Crystal & Symmetry & Case & Method & Remark & Result & observed \\
\hline
FeRhPd6 & Fm-3m & - & DFT-r2SCAN & - & shear modulus 75 GPa; tensile modulus 199 GPa & - \\
Rh2OS2 & P21/c & - & r2SCAN+rVV10 & - & volume per atom 14 Å³/atom & - \\
cubic arsenious oxide & - & - & DFT-r2SCAN & - & E_form -1.3 eV/atom & formation enthalpy = -312.8 kcal/mol (cubic, senarmontite type, 298 K) \\
TiGe3N5 & P63/mmc & - & DFT-r2SCAN & - & E_form -0.3 eV/atom & - \\
Fe2Ni2Ir intermetallic & P4/nmm, tetragonal & - & DFT-r2SCAN & - & E_form -0.1 eV/atom & - \\
yttrium molybdenum nitride YMo2N5 & Pbam, orthorhombic & - & DFT-r2SCAN & - & theoretical minimum direct band gap 0.32 eV & - \\
Mg3Co2Ru intermetallic & Fd-3m, cubic & - & DFT-r2SCAN & - & shear modulus 47 GPa; tensile modulus 119 GPa & - \\
iron vanadium nitride Fe3VN4 & P-43m, cubic & - & DFT-PBEsol & - & net magnetization 0.0 Bohr magnetons per atom & - \\
PdGeSb2S6 & P-1, triclinic & - & r2SCAN+rVV10 & - & volume per atom 25 Å³/atom & - \\
strontium lead telluride Sr4PbTe5 & I4/m, tetragonal & light: 638, lifetime: 1, gap: HSE06, bands: semilocal, shift: -0.12 & a photovoltaic cell's simulation (drift-diffusion from r2SCAN+rVV10 and HSE06, with an input set by hand) & with an input set by hand & PCE under a 638 nm laser 54.0 %; Voc (638 nm laser) 1.23 V; short-circuit current per unit incident power under 638 nm laser illumination 513 mA/W; J–V curve fill factor at a laser wavelength of 638 nm 85 % & - \\
Na4Cd2SnSiS8 & P1, triclinic & - & r2SCAN+rVV10 & - & volume per atom 25 Å³/atom & - \\
titanium molybdenum sulfide TiMo6S8 & R-3, rhombohedral & - & DFT-r2SCAN & - & calculated density 5.53 g/cm3; energy above the lowest-energy combination of other phases 56 meV/atom; cohesive energy 4.99 eV/atom; electronic density of states at the Fermi level N(E_F) 0.27 per eV per atom & - \\
potassium hafnium vanadium oxide KHf2V3O12 & R-3c, rhombohedral & - & G0W0 with the Bethe-Salpeter equation (from r2SCAN) & estimated for the indirect exciton, with the direct one at 3.85 eV & theoretical optical bandgap at the G0W0/BSE level 3.68 eV & - \\
Cu2MgSnS4 & Pmn21 & - & AMSET (on r2SCAN's bands) & - & electron mobility in the cell 479.9 cm²/(V s); hole mobility in the cell 34.4 cm²/(V s) & - \\
cobalt zinc silicide CoZn2Si & P42/mnm, tetragonal & - & DFT-r2SCAN & - & volume per atom 15 Å³/atom & - \\
Y2Co3Ru & R-3m & - & DFT-r2SCAN & - & volume per atom 16 Å³/atom & - \\
Y2ScZrO5N & P21 & - & DFT-r2SCAN & - & net magnetization 0.0 Bohr magnetons per atom & - \\
iron carbide Fe6C & P-31m, trigonal & - & DFT-r2SCAN & - & maximum magnetic moment on an individual atom 2.55 μ_B; μ_0M 2.32 T; absolute spin polarisation at the Fermi level 53 %; E(lowest non-FM order) − E(FM) 50 meV per magnetic atom & - \\
tungsten germanide W7Ge3 & P4/nmm, tetragonal & - & DFT-r2SCAN & - & volume per atom 15 Å³/atom & - \\
rock-salt TaC & Fm-3m & - & DFT-r2SCAN & - & E_form -0.7 eV/atom & formation enthalpy = -142.7 kJ/mol (cubic, 298 K) \\
Ca2GaSnN3 & P21/c & - & DFT-r2SCAN & - & theoretical minimum direct band gap 1.60 eV & - \\
Ba2HfOS3 & Cmcm, orthorhombic & - & DFT-r2SCAN & - & E_form -2.6 eV/atom & - \\
MgB4N4 & P-3m1, trigonal & - & DFT-r2SCAN & - & net magnetization 0.0 Bohr magnetons per atom & - \\
CaPt3P2F2 & P1, triclinic & - & DFT-r2SCAN & - & net magnetization 0.0 Bohr magnetons per atom & - \\